Simulation summary

[r²SCAN+U] Cr3BO6 (No. 62): electron effective mass along a = 12 m_0, electron effective mass along the c axis = 37 m_0
[r²SCAN+rVV10] InSnF3 (Cm): [10−1]-direction electron mass = 0.61 m_0, electron m* (∥ b) = 0.66 m_0, electron mass 22° off the ab-plane normal = 0.93 m_0
[r²SCAN+rVV10] FrLaZnSe3 (Cmcm): electron effective mass along a = 0.25 m_0, electron effective mass along the c axis = 0.33 m_0, electron m* (∥ b) = 0.56 m_0
[r²SCAN] KYSiS4 (No. 4): electron m* (∥ b) = 0.93 m_0, effective electron mass at 4° to the a direction = 1.3 m_0, electron mass 4° off the ab-plane normal = 7.8 m_0
[r²SCAN] Cs2HPO4·2H2O (P21/c): electron mass 2° off the [10−1] direction = 0.43 m_0, electron mass 6° off the [101] direction = 0.47 m_0, electron m* (∥ b) = 0.50 m_0
[r²SCAN] ScP3O9 (No. 9): electron effective mass along the c axis = 4.4 m_0, electron m* (∥ b) = 12 m_0, effective electron mass along a* = 14 m_0
[r²SCAN+rVV10] K2CuMgBr5 (No. 36): electron effective mass along a = 0.29 m_0, electron effective mass along the c axis = 0.35 m_0, electron m* (∥ b) = 0.38 m_0
[r²SCAN+rVV10] Na2SrPbCl6 (No. 146): electron mass m* in the basal (ab) plane = 1.3 m_0, electron effective mass along the c axis = 1.4 m_0
[r²SCAN+rVV10] YPS4 (No. 12): effective electron mass at 3° to the a direction = 0.73 m_0, electron m* (∥ b) = 0.87 m_0, electron mass 3° off the ab-plane normal = 5.0 m_0
[r²SCAN+rVV10] AgBO2 (C2/c): effective electron mass along a* = 0.41 m_0, electron m* (∥ b) = 0.88 m_0, electron effective mass along the c axis = 1.8 m_0
[r²SCAN] Sr10O(PO4)6 (No. 143): electron mass m* in the basal (ab) plane = 1.1 m_0, electron effective mass along the c axis = 0.85 m_0
[r²SCAN] CsNaZn3O4 (No. 8): effective mass of electrons at an angle of 19° to the normal of the (100) plane = 0.35 m_0, electron mass transverse to that direction = 0.29 m_0
[r²SCAN+rVV10] Sc2PoS2 (No. 71): electron effective mass along the c axis = 0.40 m_0, electron m* (∥ b) = 0.70 m_0, electron effective mass along a = 1.1 m_0
[r²SCAN+U+rVV10] C3H7MnNO7 (No. 19): electron effective mass along the c axis = 5.6 m_0, electron effective mass along a = 7.0 m_0, electron m* (∥ b) = 9.1 m_0
[r²SCAN+U] Sr2MnO4 (No. 139): electron mass m* in the basal (ab) plane = 0.29 m_0
[r²SCAN] PdTeO4 (Pbcn): electron m* (∥ b) = 0.52 m_0, electron effective mass along a = 0.67 m_0, electron effective mass along the c axis = 0.79 m_0
[r²SCAN+U] FeMoO4F (No. 15): [101]-direction electron mass = 3.8 m_0, electron m* (∥ b) = 4.2 m_0
[r²SCAN] alpha-Na2PtO3 (C2/c): electron effective mass along a = 1.5 m_0, conduction-band effective mass normal to the (001) plane = 2.1 m_0, electron m* (∥ b) = 2.5 m_0
[r²SCAN+rVV10] OsOF4 (No. 19): electron effective mass along a = 4.9 m_0, electron effective mass along the c axis = 22 m_0, electron m* (∥ b) = 34 m_0
[r²SCAN+rVV10] Cs2PbI2Br2 (No. 139): electron mass m* in the basal (ab) plane = 0.23 m_0, electron effective mass along the c axis = 3.3 m_0
[r²SCAN+rVV10] SnSe (No. 107): electron mass m* in the basal (ab) plane = 0.11 m_0, electron effective mass along the c axis = 0.12 m_0
[r²SCAN+U] LiNiPaO4 (No. 74): electron m* (∥ b) = 3.9 m_0
[r²SCAN] AgCdF4 (No. 140): electron mass m* in the basal (ab) plane = 25 m_0, electron effective mass along the c axis = 35 m_0
[r²SCAN+U] FeTaO4 (No. 35): electron effective mass along the c axis = 2.3 m_0, electron effective mass along a = 3.6 m_0, electron m* (∥ b) = 3.6 m_0